Computed values

Compound	System	Method	Remark	Result
hydroxylated (101) face of α-cristobalite SiO₂ with 4.9 OH nm⁻² present as single silanols	band of the O-H stretch of OH bonded to Hf (the highest in wavenumber of 3 such; one mode per cell) at the reacting site before the step Hf-O-H* + TiCl4 → Hf-O-TiCl3* + HCl (earlier: HfCl4 binds at O-H and loses Cl as HCl, then H2O replaces the grafted group's Cl with OH, releasing HCl (three times)), 1.6 nm² per periodic cell	r²SCAN+rVV10	such values missed their lab check in r2SCAN+rVV10	harmonic wavenumber 3928 cm-1; anharmonic wavenumber (Morse estimate) 3743 cm-1; harmonic wavenumber with D in place of H 2864 cm-1
SrTiO₃ in the cubic Pm-3m structure with 3.7% of the Ti atoms replaced by Nb (6.2×10²⁰ cm⁻³)	neutral dopants arranged periodically, fixed undoped r2SCAN cell, without spin-orbit interaction	DFT-r2SCAN	not checked against measurements; forms that distort the whole host were lower	Fermi level above the conduction band edge (undoped host with as many electrons in rigid bands) 0.112 eV; density of states at the Fermi level (undoped host with as many electrons in rigid bands) 9.3e+21 per eV per cm³
isolated sodium atom adsorbed on pristine monoclinic ZrO₂(1̄11)	-	transition-state theory on rev-vdW-DF2 with r²SCAN+rVV10's prefactor	the same calculation in r2SCAN+rVV10 missed its lab check on barriers	rate per path of hopping in the second easiest direction (25 °C) 93000 s⁻¹; rate per path of hopping in the second easiest direction (100 °C) 4.3e+06 s⁻¹; rate per path of hopping in the second easiest direction (250 °C) 3.4e+08 s⁻¹; rate per path of hopping in the second easiest direction (400 °C) 3.8e+09 s⁻¹
the transition state in the aqueous cleavage of the Si-O bond of Si(OSiH3)F2-OSiH3 (a cluster model of SiO2) by water	no further explicit waters, etchant at 1 mol/L, direct path with no adduct; at this point: Si-O forms, Si-O breaks and H transfer	ωB97M-V/SMD//B3LYP-D4	-	Si-O Wiberg bond order (bond to the leaving group) 0.41; intrinsic atomic orbital charge on the central Si 2.01 e; intrinsic atomic orbital charge on the leaving O -0.95 e; Si-O Wiberg bond order (forming bond) 0.56